Crystal  Case  Functional  Remark  Height-matched single-line IR intensity gained per simulation cell [km/mol]
a-InGaZnO4 surface at a coverage of 6.9 OH/nm²  gain peak (mostly the umbrella of CH3 bonded to C) in the infrared difference spectrum (after less before, reacting groups only, field normal to the surface, 20 cm-1 line width) of the step O-H* + ZnEt2 → O-ZnEt* + C2H6, in-plane cell area of 1.2 nm²  r2SCAN+rVV10  not checked against measurements; one small patch, and a learned potential made the glass; noisy force constants; the product may have lower forms  2.3
4H-SiC(0001) surface with each topmost Si atom terminated by one OH group  gain peak (mostly the bend of OH bonded to Hf and Si) in the infrared difference spectrum (after less before, reacting groups only, field normal to the surface, 20 cm-1 line width) of the step O-H* + Hf(NMe2)4 → O-Hf(NMe2)3* + HNMe2, in-plane cell area of 1.0 nm²  r2SCAN+rVV10  not checked against measurements; an idealized termination; the product may have lower forms  76
NH2/NH-terminated β-Si3N4(10-10) (4.5 NH2 nm⁻², 4.5 NH nm⁻²)  gain peak (mostly the N-H stretch of NH bonded to two Si; the lower in wavenumber of 2 such) in the infrared difference spectrum (after less before, reacting groups only, field normal to the surface, 20 cm-1 line width) of the step N-H* + Hf(NMe2)4 → N-Hf(NMe2)3* + HNMe2, in-plane cell area of 1.3 nm²  r2SCAN+rVV10  not checked against measurements; the product may have lower forms  15
OH/H-terminated Si(100)-(2×1) (one of each per dimer, all OH on the same side of the dimer row)  gain peak (mostly the O-H stretch of OH bonded to Si) in the infrared difference spectrum (after less before, reacting groups only, field normal to the surface, 20 cm-1 line width) of the step O-H* + O-MoO2Cl* → (O)2MoO2* + HCl (earlier: MoO2Cl2 binds at O-H and loses Cl as HCl), in-plane cell area of 1.2 nm²  r2SCAN+rVV10  not checked against measurements; the product may have lower forms  19
α-Al2O3(1-102) (hydroxylated, terminal OH: 4.1 nm⁻², bridging OH: 4.1 nm⁻²)  gain peak (mostly the O-H stretch of OH bonded to Al) in the infrared difference spectrum (after less before, reacting groups only, field normal to the surface, 20 cm-1 line width) of the step O-H* + HfCl4 → O-HfCl3* + HCl, in-plane cell area of 1.2 nm²  r2SCAN+rVV10  not checked against measurements; the product may have lower forms  7.1
adsorbate-free AlAs(110)  gain peak (mostly the antisymmetric C-H stretch of CH3 bonded to C; the highest in wavenumber of 3 such) in the infrared difference spectrum (after less before, reacting groups only, field normal to the surface, 20 cm-1 line width) of the step AsH2C(CH3)3(g) → AsHC(CH3)3* + H* (at two bonded surface atoms (bare Al and bare As)), in-plane cell area of 1.4 nm²  r2SCAN+rVV10  not checked against measurements; the product may have lower forms  9.6